DFT results

* delafossite silver aluminate (space group R-3m, No. 166): HSE06 with spin-orbit coupling where it matters, averaged at 300 K, over all directions mean hole mass in HSE06 1.25 mₑ